compound & symmetry & case & theory & remark & result \\
\hline
orthorhombic Ti2O3 (011) & No. 71 & top layer O, then Ti, O and Ti, from the bulk band edges & r²SCAN+U & - & ionization potential (IP) 3.60 eV \\
orthorhombic Al3Pd5 (201) & No. 55 & top layer PdAl, then Pd & DFT (r2SCAN) & - & half the trace of the surface stress tensor (tensile positive) 2.5 N/m \\
orthorhombic PdY (001) & No. 63 & top layer PdY, then PdY & DFT (r2SCAN) & - & E_vac − EF 3.39 eV \\
anatase TiO2 & - & Bi at the Ti position & r²SCAN with HSE06 band edges & - & (-/+) level relative to the valence band maximum 2.45 eV; (-/+) level's depth below the conduction band minimum 1.19 eV \\
monoclinic HfAs8O18 & No. 15 & H in an interstitial position & r²SCAN with HSE06 band edges & - & zero-phonon line (ZPL) for hole capture at q = -1 2.66 eV; lattice relaxation energy for hole capture by the -1 charge state 1.23 eV; average vibrational quantum for hole capture by a center of charge -1 58 meV; Huang–Rhys factor S (lower bound, hole capture, q = -1) 21.1; classical barrier ΔEb for non-radiative hole capture in the -1 charge state 0.42 eV; peak emission energy Eem for hole capture at charge -1 (if radiative) 1.43 eV \\
AlAs & - & migration of the N interstitial, q=0, unpaired electrons: 1 & DFT (r2SCAN) & - & 3D migration energy barrier Em 1.71 eV \\
m-HfO2 & - & pair made of Lu at the Hf position and Ba at the Hf position & PBE0 & the host may rearrange around Ba_Hf–Lu_Hf(-1) & metastable (2-/-) level relative to the valence band maximum 2.27 eV \\
monoclinic SnCaSr2Te4 (111) & No. 10 & top layer SnCaSr2Te4, then SnCaSr2Te4, from the bulk band edges & r²SCAN+rVV10 & - & ionization potential (IP) 4.46 eV \\
alpha-Al2O3 & - & pair made of Zr at the Al position and Ge at the Al position & DFT (r2SCAN) & - & metastable (+/2+) level relative to the valence band maximum 4.38 eV; metastable (0/+) level relative to the valence band maximum 3.34 eV \\
orthorhombic GaIr2LaCa (011) & No. 44 & top layer Ga, then Ir and Ca and, on the other side, top layer Ir, then La & DFT (r2SCAN) & - & avg. surface energy γs 1.19 J m⁻²; mean direction-averaged surface stress (tensile positive) 0.6 N/m \\
alpha-Si3N4 & - & vanadium at the Si position, site 6c at 0.08 0.51 0 & r²SCAN with HSE06 band edges & - & (0/+) level relative to the valence band maximum 1.81 eV; (0/+) level's depth below the conduction band minimum 4.32 eV; (-/0) level relative to the valence band maximum 3.06 eV; (-/0) level's depth below the conduction band minimum 3.08 eV; (2-/-) level relative to the valence band maximum 5.74 eV; (2-/-) level's depth below the conduction band minimum 0.40 eV \\
NbO2 & I41/a & (100) surface, ending in O over O and Nb, from the bulk band edges & hybrid DFT (HSE06) & - & electron affinity (EA) 4.35 eV \\
alpha-quartz SiO2 & P3221 & S on O's site next to interstitial K & hybrid DFT (HSE06) & the host may rearrange around S_O–K_i(-1) & M_tot (q = -1) 0 μB \\
monoclinic RbZn4B3O9 & No. 13 & Be at the B position, site 2f at 0.5 0.65 0.25, in the growth that favours it most & r²SCAN with HSE06 band edges & further charges may be stable & defect formation enthalpy with the Fermi energy at midgap 1.15 eV \\
rhombohedral ScInB2O6 (01-12) & No. 148 & top layer a half layer of O, then a half layer of B2O2, a half layer of O and ScIn & DFT (r2SCAN) & - & energy of occupied surface states above the valence band maximum 0.24 eV; energy of the lowest unoccupied surface state below the CBM 0.84 eV; half the trace of the surface stress tensor (tensile positive) 1.1 N/m \\
tetragonal Al2Pd3Mg (100) & No. 123 & top layer a half layer of MgAl2, then 3 Pd & DFT (r2SCAN) & - & E_surf 1.76 J m⁻² \\
SrP2 & P21/c & interstitial H & r²SCAN with HSE06 band edges & - & (-/+) level relative to the valence band maximum 0.91 eV; (-/+) level's depth below the conduction band minimum 0.54 eV \\
2H-WSe2 & No. 194 & W vacancy defect & r²SCAN+rVV10 with HSE06 band edges & - & number of unpaired electrons in the 0 charge state 2; number of unpaired electrons in the -1 charge state 3; number of unpaired electrons in the -2 charge state 0.00; number of unpaired electrons in the -3 charge state 1 \\
trigonal Sn5Bi2S8 & No. 164 & - & r²SCAN+rVV10 & - & electron affinity EEA of the free-standing monolayer 5.18 eV; monolayer thickness between outermost atomic centers 23.35 Å; layer strain upon isolation from the bulk 0.0 %; basal spacing of the crystal 26.07 Å; minimum interlayer atom–atom distance 3.60 Å \\
tetragonal Co5V4Sb5 (110) & No. 82 & top layer Sb, then Co, from the bulk band edges & hybrid DFT (HSE06) & - & electron affinity (EA) 3.67 eV \\
orthorhombic Ta2Bi2CaO9 & No. 36 & Bi-on-Ta antisite & hybrid DFT (HSE06) & - & (2-/0) level relative to the valence band maximum 2.18 eV; (2-/0) level's depth below the conduction band minimum 2.07 eV \\
cubic Rh2Ba (111) & No. 227 & top layer Ba, then 3 Rh & DFT (r2SCAN) & - & E_vac − EF 1.56 eV \\
rhombohedral CaFe2Sb2P6O24 (0001) & No. 148 & top layer Fe, then 3 O & r²SCAN+U & - & E_surf 0.85 J m⁻² \\
GaN & - & pair made of F in an interstitial position and F at the N position & hybrid DFT (HSE06) & - & M_tot (q = +1) 0 μB \\
orthorhombic BiSbSe3 (001) & No. 62 & top layer Se, then Sb & r²SCAN+rVV10 & - & half the trace of the surface stress tensor (tensile positive) 0.2 N/m \\
tetragonal Rh2LaSi2 & No. 139 & neutral La vacancy defect, La-rich & DFT (r2SCAN) & - & formation energy E_f 4.04 eV \\
hexagonal ThRb2F6 & No. 189 & F self-interstitial, in the growth that favours it most & r²SCAN with HSE06 band edges & - & defect formation enthalpy with the Fermi energy at midgap -0.49 eV \\
tetragonal GaNi2Ti2Sb & No. 122 & C at the Sb position, in the growth that favours it most & r²SCAN with HSE06 band edges & further charges may be stable & E_f(q = 0, EF = E_VBM) 5.03 eV; E_f(q = -1, EF = E_VBM) 5.19 eV \\
ZnSb2O6 & P42/mnm & N on O's site, site 4f at 0.31 0.31 0 & r²SCAN with HSE06 band edges & - & zero-phonon line (ZPL) for hole capture at q = -1 2.47 eV; lattice relaxation energy for hole capture by the -1 charge state 0.89 eV; average vibrational quantum for hole capture by a center of charge -1 62 meV; Huang–Rhys factor S (lower bound, hole capture, q = -1) 14.4; classical barrier ΔEb for non-radiative hole capture in the -1 charge state 0.69 eV; peak emission energy Eem for hole capture at charge -1 (if radiative) 1.57 eV \\
tetragonal HgMgSi2P4 & No. 82 & Co at the Mg position, in the growth that favours it most & r²SCAN with HSE06 band edges & - & E_f(q = +3, EF = E_VBM) 1.74 eV; E_f(q = +2, EF = E_VBM) 1.52 eV; E_f(q = +1, EF = E_VBM) 1.20 eV; E_f(q = 0, EF = E_VBM) 1.50 eV; E_f(q = -1, EF = E_VBM) 3.00 eV; E_f(q = -2, EF = E_VBM) 5.57 eV \\
orthorhombic SnZnBaS4 & No. 43 & N at the S position, site 16b at 0.03 0.38 0.63 & r²SCAN+rVV10 with HSE06 band edges & - & number of unpaired electrons in the +2 charge state 1; number of unpaired electrons in the 0 charge state 1; number of unpaired electrons in the -1 charge state 0.00 \\
Y4C7 & P21/c & N on C's site, site 2a at 0 0 0, in the growth that favours it most & r²SCAN with HSE06 band edges & Its formation energy is below zero at every Fermi level, so either the crystal takes up this defect in bulk, or a competing phase that would limit it isn't listed & defect formation enthalpy with the Fermi energy at midgap -0.55 eV \\